First-principles data

* SrAg3 (space group P63/mmc): DFT-HSE06 (remark: doubtful) near-Fermi-level density of states (DOS, window half-width ≈ 0.2 eV) 0.285 states/eV per atom
* Sn2Pb3Si3 (space group Amm2), +1.5% biaxial strain in the (001) plane, other dimensions held: DFT-r2SCAN (remark: doubtful: the k-mesh, or the interpolation on it, may be too coarse) near-Fermi-level density of states (DOS, window half-width ≈ 0.2 eV) 0.129 states/eV per atom
* NiAg6 (space group I4/mmm): DFT (LDA) near-Fermi-level density of states (DOS, window half-width ≈ 0.2 eV) 0.464 states/eV per atom
* Sc4BSb2 (space group I4/mmm): rSCAN near-Fermi-level density of states (DOS, window half-width ≈ 0.2 eV) 0.668 states/eV per atom